Crystal & Space group & Method & Effective mass of electrons [mₑ] \\
\hline
tetragonal MgGaAlSe4 & I-4 & r2SCAN+rVV10 & 0.26 \\
trigonal TlCoSbCl6 & P312 & r2SCAN+U+rVV10 & 18.00 \\
cubic Ru2ZrSi & Fm-3m & DFT-r2SCAN & 0.71 \\
trigonal Rb3PbSn2Cl9 & P-3m1 & r2SCAN+rVV10 & 0.37 \\
P2O5 & Fdd2 & DFT-r2SCAN & 0.55 \\
monoclinic MoO2ICl & Cc & r2SCAN+rVV10 & 0.68 \\
triclinic AlPSeS3 & P1 & DFT-r2SCAN & 0.83 \\
monoclinic C6H8N4O6S2 & C2/c & r2SCAN+rVV10 & 8.50 \\